DFT results

crystal, space group, case, theory, remark, result
Ga2GeS5, "Cmcm, no. 63", -, DFT-r2SCAN, -, 50th-percentile optical transition energy 5.019 eV
ordered Ge0.5Sn0.5HfC, "I-4m2, no. 119", -, PET-MAD-S 1.6 (machine-learned potential), doubtful: it relaxed to a cell whose proportions differ from the given one's by over 8%; without LO-TO splitting, maximum zone-center phonon frequency (no LO-TO splitting) 710 cm^-1
YScN2, "C2/m, no. 12", uniaxial [010] strain of -4.5%, MACE-MPA-0 (machine-learned potential), -, energy difference ΔE with respect to the unstrained lattice 30.54 meV/atom; stress along the uniaxial loading direction (positive for tension) -16.64 GPa
Sn2Te, "P6_3/mmc, no. 194", -, DFT-r2SCAN, -, B_0 48 GPa
BaZrP2, "R-3m, no. 166", -, DFT-PBEsol, -, V/N 24 Å^3/atom
Rb2BaPb2Te4, "C2/m, no. 12", -, PET-OMat-S (machine-learned potential), -, softest optical mode frequency at q = 0 (negative if unstable) 28.09 cm^-1
FePt2Pd, "Pmmm, no. 47", -, rVV10, -, V/N 15 Å^3/atom
Sc3AuGa3Ge2, P-62m, on the lattice of Sc3NiGa3Ge2, DFT-r2SCAN, -, average nearest-neighbor distance ⟨d_NN⟩ 2.619 Å; avg. NN distance at the Au site (9 neighbors) 2.647 Å
Pb7S5Se2, "C2/m, no. 12", (001)-plane biaxial strain: +1.5%, DFT-HSE06, -, V/N 28 Å^3/atom
K2CuAgHf2O6, "Amm2, no. 38", -, DFT-PBEsol, -, 50th-percentile optical transition energy 6.934 eV
C12H10CuN12, "P-1, no. 2", -, DFT-r2SCAN, doubtful: it includes the strain energy of another functional's geometry, formation energy 0.0 eV/atom
Ce2HfO6, "P-3m1, no. 164", uniaxial [0001] strain of -2%, DFT-PBEsol, -, V/N 12 Å^3/atom